Simulation summary

r²SCAN+U fit to orders, Monte Carlo run on AsFe2LiO6 [Pmn2_1, no. 31], transition: Néel finished: Néel temperature by the fit to orders = 323 K
r²SCAN fit to orders, Monte Carlo run on CsFeO2 [I-42d], transition: Néel finished: Néel temperature by the fit to orders = 1190 K
r²SCAN+U fit to orders, Monte Carlo run on NiPdF4 (nickel palladium fluoride) [I-4m2, no. 119] finished: Néel temperature by the fit to orders = 209 K
r²SCAN+U fit to orders, Monte Carlo run on orthorhombic CrVO4 [Cmcm], transition: Néel finished: Néel temperature by the fit to orders = 28 K [experimental value: Néel temperature 50 K (CrVO4 type, approximate)]
r²SCAN+U fit to orders, Monte Carlo run on Sr2CoCrO5 (strontium cobalt chromium oxide) [Ima2, no. 46], transition: Néel finished: Néel temperature by the fit to orders = 273 K
r²SCAN+U fit to orders, Monte Carlo run on rutile FeF2 [P42/mnm], transition: Néel finished: Néel temperature by the fit to orders = 58 K [experimental value: Néel temperature 79 K]
r²SCAN+U+rVV10 fit to orders, Monte Carlo run on Rb3Mn2Br7 [I4/mmm] finished: Néel temperature by the fit to orders = 51 K
r²SCAN+U+rVV10 fit to orders, Monte Carlo run on Ca4FeO5 (calcium iron oxide) [R-3m, no. 166], transition: Néel finished: Néel temperature by the fit to orders = 47 K
PBE+U fit to orders, Monte Carlo run on Mn2F5 [C2/m], transition: Néel finished: Néel temperature by the fit to orders = 163 K [experimental value: Mn2F5 (phase not stated): Néel temperature 54 K (magnetic measurements)]
r²SCAN+U fit to orders, Monte Carlo run on NaFeO2 (sodium iron oxide) [Pna2_1, no. 33], transition: Néel finished: Néel temperature by the fit to orders = 711 K [experimental value: Néel temperature 723 K (β, orthorhombic)]
r²SCAN+U fit to orders, Monte Carlo run on CoFeF6 (cobalt iron fluoride) [P2_1/c, no. 14], transition: Néel finished: Néel temperature by the fit to orders = 385 K
r²SCAN+rVV10 fit to orders, Monte Carlo run on Cs10Fe2O3Se5 [P-3m1, no. 164], transition: Néel finished: Néel temperature by the fit to orders = 619 K